Q: What does r²SCAN give for hexagonal Co7 Pt1 (space group P-6m2)?
A: The E_f is -0.02 eV atom⁻¹.

Task: estimate the r²SCAN result for monoclinic Fe5 Ga2 Si1 (space group C2/m).
Answer: E_f -0.06 eV atom⁻¹